In3Te in R-3m, #166; the RPA on the bulk modulus (on r2SCAN's orbitals); B_RPA 38.7 GPa